gaseous MnCl(CO)2, name: dicarbonylchloromanganese by ωB97X-D3(BJ) → Mn-Cl distance 2.200 Å, Mn-C distance (center to ligand) 2.030 Å, C-Mn-C angle 97 degrees, smallest C-Mn-Cl angle 131 degrees, largest C-Mn-Cl angle 132 degrees
gaseous MnCl(CO)⁻, quartet, anion of: carbonylchloromanganese by ωB97X-D3(BJ) (remark: the ion may have a lower form) → Mn-Cl distance 2.287 Å, Mn-C distance 1.790 Å, C-Mn-Cl angle 180 degrees